Simulation summary

| Compound | Space group | Method | V/N [Å³/atom] |
|---|---|---|---|
| Hg2Ag7Mg3 | P4/mmm, tetragonal | r2SCAN | 18.3 |
| ScZr2N2 | Immm | r2SCAN | 14.5 |
| Ruddlesden–Popper V2Sr3O7 | - | HSE06 | 12.4 |
| In2CdGeN4 | I-42m, tetragonal | r2SCAN+rVV10 | 14.2 |